| crystal | space group | system | functional | strain energy [meV atom⁻¹] | direction-averaged in-plane stress σ<sub>ip</sub> (positive for tension) [GPa] |
|---|---|---|---|---|---|
| tetragonal Ta<sub>2</sub>MoPd<sub>9</sub> | P4/mmm, #123 | +1.2% biaxial strain in the (001) plane | EAM (force field) | -0.200 | -0.637 |
| In2CoNiSn2 | R3m | +0.8% biaxial strain in the (11-20) plane | PET-MAD-S 1.6 (machine-learned potential) | 1.195 | 1.252 |